With DD-PBE0 on HSE06 geometries, we obtain for a vacancy on the Zn sublattice in wurtzite zinc oxide (P63mc, No. 186) (charge -1, spin 1/2, about Cs symmetry, nucleus: Zn with 4 O at 1.94 to 2.00 Å, 2.0 Å from the atom with the most spin, mean of 2 alike) (remark: the isotropic part lacks core polarization) an isotropic ⁶⁷Zn hyperfine coupling a of -18.5 MHz and an axial ⁶⁷Zn hyperfine coupling b (A∥ = a + 2b) of -1.76 MHz.
With DD-PBE0 on HSE06 geometries, we obtain for the Ga-O pair (Ga_Zn–O_i) in monoclinic IGZO (P2/m, No. 10) (Ga and Zn ordered in rows, charge 0, spin 1/2, about C1 symmetry, nucleus: Zn with 6 O at 2.00 to 2.29 Å, 2.29 Å from the atom with the most spin) (remark: this charge is never the stable one; the isotropic part lacks core polarization) an isotropic ⁶⁷Zn hyperfine coupling a of -10.6 MHz and an axial ⁶⁷Zn hyperfine coupling b (A∥ = a + 2b) of 2.14 MHz.